First-principles data

Ge(100)-(2×1), with one SH and one H on each dimer, and every SH on the same side of the row, loss peak (mostly the Ge-H stretch of GeH bonded to three Ge; the lower in wavenumber of 2 such) in the infrared difference spectrum (after less before, reacting groups only, field normal to the surface, 20 cm-1 line width) of the step S-H* + HfCl4 → S-HfCl3* + HCl, 1.3 nm² cell by r2SCAN+rVV10 (remark: not checked against measurements; the product may have lower forms) => infrared intensity lost (per cell, as that of one line of the same height) 12 km/mol
excess hydrogen atom in a-Ru$_{80}$P$_{20}$, mean over sampled cells, zero-point vibrations neglected by RPBE on rescaled r2SCAN geometries (remark: the same calculation in r2SCAN missed its lab check on diffusion barriers; a learned potential made the glass) => solution energy at the most stable site (per atom, from H2 gas) 0.14 eV
gas-phase reaction Hf(CH3O)(MeCp)2(CH3) + cyclo[NHSiH2NHSiH2] → Hf(NHSiH2NHSiH2(cyclo[C(CH3)CHCHCHCH]))(CH3O)(MeCp)(CH3), second reactant: a molecular model of a silazane ring of two Si; surface modeled: silicon nitride by ωB97M-V//ωB97X-D3(BJ) (remark: another of the model's groups binds in the highest saddle, which may lie too low) => Eckart tunneling factor at the highest transition state (100 °C) 1, Eckart tunneling factor at the highest transition state (200 °C) 1, Eckart tunneling factor at the highest transition state (300 °C) 1, Eckart tunneling factor at the highest transition state (400 °C) 1
Be and Hf co-doped wurtzite GaN (4.17% and 4.17% of cation sites, respectively), σ = 0, single SQS configuration, Ga$_{44}$Be$_{2}$Hf$_{2}$N$_{48}$ by DFT (PBEsol) (remark: not checked against measurements) => electromechanical coupling kt² 1.7 %
elementary step Al(N(CH$_{3}$)$_{2}$)(CH$_{3}$)$_{2}$* → Al(CH$_{3}$)$_{2}$* + N(CH$_{3}$)$_{2}$* on Al-terminated D0_23 ZrAl$_{3}$(110) by rev-vdW-DF2 (remark: this method missed its lab check) => activation barrier from the adsorbed reactant 0.96 eV, energy of the transition state relative to the gas-phase reactant -1.02 eV
zircon-type HfSiO$_{4}$, Ti atom occupying a Hf lattice site, charge +1, spin 1/2, about C1 symmetry, nucleus: O with 1 Si at 1.67 Å and 1 Hf at 2.13 Å, with the most spin by PBEsol on HSE06 geometries => isotropic ¹⁷O hyperfine coupling a -23.5 MHz, axial ¹⁷O hyperfine coupling b (A∥ = a + 2b) -64.7 MHz, quadrupole coupling eQVzz/h of ¹⁷O -6.08 MHz, net spin on the atom (in its Voronoi cell) 0.422 electrons
(2×1)-reconstructed Si(100) surface with each dimer atom capped by one F, surface Si atom (bonded to F and 2 Si, and to O of the adsorbate; 1.4 Å below the adsorbate-free surface's top heavy atom) beside reacted HCOOH (inserted into a surface Si-Si bond), adsorbed at a surface density of 0.85 × 10¹⁴ per cm² by HSE06 ΔSCF on r2SCAN+rVV10 geometries (remark: other products may be lower) => core-level Si 2p3/2 binding energy (from the vacuum level of the adsorbate-free surface, calibrated to one measured line) 107.58 eV, core-level Si 2p3/2 binding-energy shift (relative to the substrate's own line) 1.85 eV
amorphous In-Ga-Zn oxide (In:Ga:Zn = 1:3:6), Zn atom (with a share of the trapped electrons; neighbours O at 1.95, 2.01 and 2.04 Å; nearest metal In at 2.60 Å; 4.8 Å from the defect) at interstitial H (charge -1; as a hydroxyl; nearest metals Ga at 2.5 Å, Zn at 2.7 Å, Ga at 2.8 Å, Zn at 2.9 Å and In at 2.9 Å) by LAK ΔSCF on r2SCAN geometries (remark: not checked against measurements; a learned potential made the glass; metals trap two of the electrons, and in HSE06 such forms are almost never as stable as charge +1; includes a lasting rearrangement of the glass; without the cell's charged background, about 0.2 eV higher per unit of positive charge) => core-level Zn 2p binding-energy shift (relative to its element's mean in the defect-free film) -0.02 eV
interstitial H in amorphous SnO2 by HISS (remark: a learned potential made the glass; not checked against measurements; leaves out levels buried in the valence band; some of its traps are shallow in r2SCAN, and may ionise in a larger cell) => standard deviation over sites of the filled Kohn-Sham defect level (charge -1, as a hydroxyl beside two trapped electrons) 0.62 eV
AlRu in Pm-3m, #221, H at a vacancy of Ru near Ru on Al's site by DFT (PBEsol) (remark: not checked against measurements; it's magnetic in only some functionals) => formation energy relative to that of H's most stable site (extreme Ru-rich limit, where a native defect costs no energy) 1.43 eV, formation energy relative to that of H's most stable site (extreme Al-rich limit, where a native defect costs no energy) 2.57 eV, formation energy relative to that of H's most stable site (chemical potentials midway between their two extremes) 2.00 eV
HfOF$_{2}$ in amorphous form, reaction Hf* + F* + HNMe2(g) → Hf(NMe2)* + HF(g) at a top Hf atom (originally bonded to 6 F), 1.39 nm² supercell by r2SCAN+rVV10 (remark: not checked against measurements; one site of one small amorphous model) => reaction energy of the ligand's uptake 0.76 eV
amorphous InZnO_x (In/Zn = 5/1), O atom (bonded to 4 In; 2.80 Å from the defect) at an O vacancy holding one H (charge +1; as H on metal; the missing O was bonded to 2 In and 1 Zn; nearest metals Zn at 1.9 Å, In at 2.2 Å, In at 2.5 Å, Zn at 3.2 Å and In at 3.2 Å) by LAK on r2SCAN geometries (remark: such values missed their lab check; a learned potential made the glass) => quadrupole coupling C_Q of ¹⁷O 2.19 MHz
reaction Ir(CH$_{2}$CHCH$_{2}$)(CO)$_{3}$* + O* → Ir(CH$_{2}$CHCH)(CO)$_{3}$* + OH* on Ir(211) precovered with 7.7 O per nm², supercell area of 1.82 nm² by optB88-vdW//rev-vdW-DF2 (remark: the same calculation in rev-vdW-DF2 missed its lab check on clean surfaces' barriers; only an estimate, as no saddle converged; the clean surface's cell may differ in width) => energy of the transition state less that on the clean surface, both relative to the gas 2.09 eV
amorphous InZnO_x (In/Zn = 1/3), O atom (bonded to 1 In and 3 Zn; to 2 In and 2 Zn without the defect; 2.03 Å from the defect) at an O vacancy with one H 3.5 Å away (charge -1; as H on metal; the missing O was bonded to 1 In and 3 Zn; the metals nearest to the vacant site are Zn at 1.5 Å, Zn at 2.0 Å, Zn at 2.1 Å, In at 2.1 Å and In at 3.5 Å) by DFT (r2SCAN) (remark: not checked against measurements; a learned potential made the glass; it may ionize in a larger cell; metals trap two of the electrons, and in HSE06 such forms are almost never as stable as charge +1; without the cell's charged background, about 0.2 eV higher per unit of positive charge; with the core hole its sign may differ) => initial-state O 1s binding-energy shift (relative to its element's mean in the defect-free film) 0.05 eV, initial-state O 1s binding-energy shift (relative to the same atom without the defect) 0.12 eV
amorphous InGaO_x (In/Ga = 3/1), In atom (bonded to 4 O; 3.55 Å from the defect) at an O vacancy holding two H (charge 0; as two H on metals; the missing O was bonded to 3 In and 1 Ga; nearest metals Ga at 2.1 Å, In at 2.2 Å, In at 2.2 Å, In at 2.3 Å and In at 3.6 Å) by HSE06 on r2SCAN geometries (remark: such values missed their lab check, which had only other elements; a learned potential made the glass) => quadrupole coupling C_Q of ¹¹⁵In 227 MHz
wurtzite AlN in P63mc, Hf on Al's site next to a vacancy of N, charge -1, spin 1/2, about C1 symmetry, nucleus: N with 4 Al at 1.87 to 1.96 Å, 3.53 Å from the atom with the most spin, mean of 2 alike by hybrid DFT (HSE06) => principal ¹⁴N hyperfine value (smallest in size) 22.0 MHz, principal ¹⁴N hyperfine value (middle in size) 22.2 MHz, principal ¹⁴N hyperfine value (largest in size) 29.7 MHz, core-polarization part of the isotropic ¹⁴N hyperfine coupling -2.10 MHz
the aqueous cleavage of the Ge-Si bond of GeH(SiH3)2-SiH3 (a cluster model of SiGe) by HF with H3O⁺, 3 further explicit waters, etchant at 1 mol/L, its parts already together, dissociative path by ωB97M-V/C-PCM//B3LYP-D4 (remark: this method missed its lab check; the change with temperature is unreliable; ωB97M-V's barriers for Ge and SiGe are far above those from measured etch rates) => log10 of the Eyring rate per bond in s⁻¹ (80 °C, 1 mol/L of preassociated etchant) -16.9
PtAl2 in Fm-3m, Mo migration by the vacancy mechanism, on Al's site, paired with a vacancy of Al by optB86b-vdW on r2SCAN geometries => magnetic moment of Mo (at the transition state) 0.75 μB
clean Al(110) surface after addition of 13.3 Cl/nm², recoil ejection of AlCl from the surface, kick along the outward normal to the group fragment of 1 Al and 1 Cl as a whole with ligands that it shared with its neighbours, which has 6 Al-Al and 1 Cl-Al bonds to the surface and whose Al lies 5.69 Å below the highest atom, 0.90 nm² cell at 0 K, one trajectory after a recoil of 6.039 eV, the departing fragment being the kicked atoms with any ligands that hung on them, less any that have broken away by r2SCAN molecular dynamics (remark: may be off, as the trajectory didn't conserve energy well) => rise of the departing fragment (at 13.57 fs) 0.57 Å, rise of the departing fragment (at 27.28 fs) 1.08 Å, rise of the departing fragment (at 44.15 fs) 1.58 Å, rise of the departing fragment (at 63.77 fs) 2.00 Å, rise of the departing fragment (at 97.7 fs) 2.55 Å, rise of the departing fragment (at 140.55 fs) 3.02 Å
a-Si$_{3}$N$_{4}$ with 4.3 NH$_{2}$/nm² and 4.3 NH/nm², etch step (*N)2(*NH)Si(OH) + H2O(g) → (*N)(*NH)Si(OH)2 + *NH (H2O breaking the Si-N back bond (to *N), with a neighbouring group of the surface as the proton's relay), 1.16 nm² slab cell, reaction at the Si with starting bonds of 1.64 Å to O and 1.71, 1.79 and 1.86 Å to N, of which the 1.86 Å one is cleaved by RPBE//r2SCAN+rVV10 (remark: not checked against measurements; one patch of a glass that a learned potential made; one site of one small amorphous model; the surface is metastable, as it has a lower form) => adsorption energy before reaction (negative if bound) -0.23 eV
a-HfO$_{2}$ (6.7 F/nm²), reacted HF (split into F (on Hf) and H (on O)), adsorbed at a surface density of 0.84 × 10¹⁴ per cm² by r2SCAN on r2SCAN+rVV10 geometries (remark: one small patch, and a learned potential made the glass; the surface is metastable, as it has a lower form; other products may be lower) => shift of the vacuum level by the adsorbate (relative to the adsorbate-free surface) 0.24 eV
gaseous In(CH2SiMe3)Cl2, name: dichloro(trimethylsilylmethyl)indium by binary-encounter-Bethe (BEB) theory on Hartree-Fock orbitals with an ωB97M-V threshold (remark: this method missed its lab check) => peak total electron-impact ionization cross section 23.5 Å²
amorphous In-Ga-Zn-O (In:Ga:Zn = 3:1:2), In atom (bonded to 6 O; 2.59 Å from the defect) at interstitial H (charge -1; as a hydroxyl; nearest metals In at 2.5 Å, In at 2.6 Å, Zn at 2.6 Å, Zn at 2.7 Å and Zn at 2.7 Å) by DFT (r2SCAN) (remark: not checked against measurements; a learned potential made the glass; metals trap two of the electrons, and in HSE06 such forms are almost never as stable as charge +1; includes a lasting rearrangement of the glass; without the cell's charged background, about 0.2 eV higher per unit of positive charge; with the core hole its sign may differ) => initial-state In 1s binding-energy shift (relative to its element's mean in the defect-free film) -0.32 eV, initial-state In 1s binding-energy shift (relative to the same atom without the defect) 0.17 eV
hydroxylated wurtzite ZnO(10-10), with 3.0 terminal OH, 3.0 bridging OH and 3.0 H2O per nm², C atom (in C9H24HfN3; bonded to 3 H and C; one of 3 alike) of the adsorbed product of the step O-H* + Hf(NEtMe)4 → O-Hf(NEtMe)3* + HNEtMe, coverage 0.75 per nm² by r2SCAN ΔSCF on r2SCAN+rVV10 geometries (remark: its lab check passed, but had no case like this; the product may have lower forms) => core-level C 1s binding energy (from the vacuum level of the adsorbate-free surface, calibrated to one measured line) 289.08 eV